{"compound": "unsupported 6-cation-layer (010) slab cleaved from ferroelectric o-HfO2 (Pca21)", "system": "polar axis [001], NH occupying surface O sites at a coverage of 2 per 26 Å² on each face", "method": "r2SCAN+rVV10", "remark": "not checked against measurements", "tensile (+) or compressive (−) surface stress along the cell's 5.04 Å axis [N/m]": -6.05, "tension-positive surface stress at right angles to the cell's 5.04 Å side [N/m]": -0.76, "magnitude of the surface shear stress along the 5.04 Å cell edge [N/m]": 0.71}